Simulation summary

Crystal  System  Theory  Remark  Core-level Ga 2p3/2 binding-energy shift (relative to Ga bonded to C in gaseous GaMe) [eV]
α-cristobalite SiO2(101) surface with 4.9 single silanol groups per nm²  Ga atom (in a molecule with no bond to the surface; bonded to C) of intact adsorbed GaMe, areal coverage of 0.61 per square nanometer  PBEsol ΔSCF on r²SCAN+rVV10 geometries  not checked against measurements; at best metastable, as a reacted form is lower  -1.67